Calculated properties

[PBE0] BaAl₄SnTe₈ in #5: formation enthalpy = -0.79 eV/atom
[r2SCAN+rVV10] Nb₄PTe₄ in #55: formation enthalpy = -0.72 eV/atom
[DFT-r2SCAN] Ti3O5 in C2/m: formation enthalpy = -3.22 eV/atom [observed: formation enthalpy = -2459.4 kJ/mol (298 K)]
[DFT-r2SCAN] germanium phosphide in #160: formation enthalpy = -0.02 eV/atom [observed: GeP (C2/m): formation enthalpy = -21 kJ/mol (298.15 K)]